DFT results

Formula & Symmetry & Method & Remark & Result \\
\hline
Ca(HSeO4)2·H2O & P21/c & r2SCAN+rVV10 & - & H 1s electron count per atom (filled states) 0.4; occupied H 1s band centre relative to the VBM -6.52 eV; Se 4p electron count per atom (filled states) 1.4; occupied Se 4p band centre relative to the VBM -5.32 eV; O 2p electron count per atom (filled states) 4.9; occupied O 2p band centre relative to the VBM -2.39 eV \\
triclinic Pu₂BaCl₈ & P-1 & r2SCAN+rVV10 & - & V/N 26 Å^3/atom \\
monoclinic Cd₂As₃I & C2/c & r2SCAN+rVV10 & - & B/G ratio 1.98; speed of longitudinal sound waves 3.55 km s⁻¹; vt 1.95 km s⁻¹; mean sound speed 2.17 km s⁻¹; θ_Debye 217 K; κ_min 0.46 W m⁻¹ K⁻¹ \\
rhombohedral CdLi₃Na₃Cl₈ & R-3m & r2SCAN shifted to the HSE06 gap & - & static refractive index n(0) 1.67; optical dielectric constant 2.80; n(589 nm) 1.69; long-wavelength refractive-index anisotropy 0.007; 589 nm birefringence 0.008; Abbe coefficient 46 \\
hexagonal CuLaSi & P-6m2 & r2SCAN & - & ε2 at 0.5 eV excluding the intraband (Drude) term 21; ε2 at 0.75 eV excluding the intraband (Drude) term 23; ε2 at 1 eV excluding the intraband (Drude) term 38; ε2 at 1.25 eV excluding the intraband (Drude) term 37; ε2 at 1.5 eV excluding the intraband (Drude) term 15; ε2 at 2 eV excluding the intraband (Drude) term 13 \\
rhombohedral Ta₃MnCa₄N₈ & R-3m & r2SCAN & - & magnetic moment per atom 0.3 μB per atom \\
tetragonal ZnPd₇Sb₂Te₂ & I4/mmm & r2SCAN & - & intraband plasma frequency 4.64 eV; RMS Fermi velocity 6.72 ×10⁵ m/s; ρλ 16.4 ×10⁻¹⁶ Ω m²; minimum unscreened plasma frequency 2.57 eV; maximum plasma frequency 5.39 eV; electrical resistivity times electron mean free path (ρ·λ) for transport along the best axis 12.4 ×10⁻¹⁶ Ω m² \\
tetragonal Al₃PdSr & I4mm & r2SCAN & - & volume-specific absorption cross-section σ_abs/V of a small sphere in H₂O (400–700 nm) 23 μm²/μm³; volume-specific absorption cross-section σ_abs/V of a small sphere in H₂O (700–1350 nm) 4.0 μm²/μm³ \\
monoclinic Cs₂CrCl₅·4H₂O & C2/c & r2SCAN+U & - & pressure derivative of the band gap 60.1 meV/GPa; theoretical dE_g/d ln V -0.84 eV; theoretical change in the smallest direct energy gap per unit volumetric strain -0.44 eV; d ln μ/d ln V of the magnetic moment μ 0.01; bulk modulus of elasticity 14.0 GPa \\
hexagonal SnNi₂ & P6₃/mmc & r2SCAN & metallic, and in good metals electrons carry most of the heat & B/G ratio 3.77; speed of longitudinal sound waves 4.83 km s⁻¹; vt 2.14 km s⁻¹; mean sound speed 2.41 km s⁻¹; θ_Debye 301 K; κ_min 0.89 W m⁻¹ K⁻¹ \\
orthorhombic TiCdRb₂S₄ & Pmmn & r2SCAN+rVV10 shifted to the HSE06 gap & - & refractive index na at 589 nm 2.24; refractive index for 589 nm light polarised parallel to the b-axis 2.27; nc(589 nm) 2.22 \\
La3Cu4Ga4 & Immm & r2SCAN & - & reflectivity at 450 nm 43 %; reflectivity at 550 nm 46 %; reflectivity at 633 nm 53 %; reflectivity at 650 nm 56 % \\